## CoPtCuAl5, (110) film, about 8 Å thick, with Ni for the outermost Al
HSE06 hybrid DFT results
remark: doubtful
WF: 4.61 eV

## (110) Pt2Ag3 surface [P42/m, tetragonal], 8.9 Å film
r2SCAN meta-GGA results
WF: 4.69 eV

## Rh4CoAl5 [P4/mmm], (110) surface, 8.3 Å film
DFT-LDA results
remark: doubtful
WF: 4.95 eV

## (100) BaPt2As2 surface [I4/mmm, tetragonal], 6.7 Å film
DFT-LDA results
WF: 3.79 eV